Calculated properties

short-circuited bottom SrRuO3(001) (SrO-terminated) / tetragonal P4mm PbTiO3(001) / top Ag(001) capacitor, 17 cation planes with TiO2 terminal layers, cubic perovskite SrRuO3 plus fcc Ag taking the film's in-plane lattice constant, abrupt single-domain, P down, numbering from the interface with negative polarization bound charge
functional: r2SCAN+rVV10
remark: not checked against measurements; the top electrode is strained by up to 5.0%
density of states at the Fermi level in cation plane 13: 0.11 per eV per cation
density of states at the Fermi level in cation plane 14: 0.0028 per eV per cation
density of states at the Fermi level in cation plane 15: 0.35 per eV per cation
density of states at the Fermi level in cation plane 16: 0.0045 per eV per cation
density of states at the Fermi level in cation plane 17: 0.25 per eV per cation